First-principles data

crystal & space group & system & functional & remark & E_surf [J/m^2] \\
\hline
Ni₄TiGeO₈ & F4̄3m & (311)-oriented surface & r²SCAN & may be polar & 1.74 \\